{"formula": "InGaAsSb", "sg": "Pmmn", "xc": "PBEsol+D3(BJ)", "remark": "doubtful", "density of states within about 0.2 eV of the Fermi level [states/eV per atom]": 0.337}
{"formula": "hexagonal sodium carbonate", "case": "-0.5% (0001) biaxial strain", "xc": "HSE06", "theoretical band gap [eV]": 4.98}
{"formula": "La3Cu4Si4", "sg": "I-43m", "xc": "PBEsol", "reflectance at 589 nm [%]": 59.00, "refractive index at 589 nm": 3.018, "extinction coefficient at 589 nm": 3.647, "refractive index at 193 nm": 1.008, "extinction coefficient at 193 nm": 2.104}
{"formula": "UMo4C4 (uranium molybdenum carbide)", "sg": "I4/m", "xc": "r²SCAN", "bulk modulus [GPa]": 231}